Ca2AlF8 (space group C2/m), (100) surface, 13.1 Å film | HSE06 hybrid DFT | theoretical energy band gap 0.00 eV
tetragonal Ta₈Cr (space group I4/mmm, No. 139), (110) surface plane, slab thickness = 6.9 Å | DFT (PBEsol) | E_surf 2.62 J/m^2
tetragonal CaZn₄Si₃ (space group P4/mmm, No. 123), neutral Ca interstitial (Caᵢ), periodic cell with 32 atoms | HSE03 | mean density of states in a window of roughly ±0.4 eV centred on E_F 0.177 states/eV per atom
orthorhombic CdGaNO (space group Pca2₁, No. 29), (110) surface plane, slab thickness = 8.9 Å | HSE06 hybrid DFT | ionization potential (IP) 5.89 eV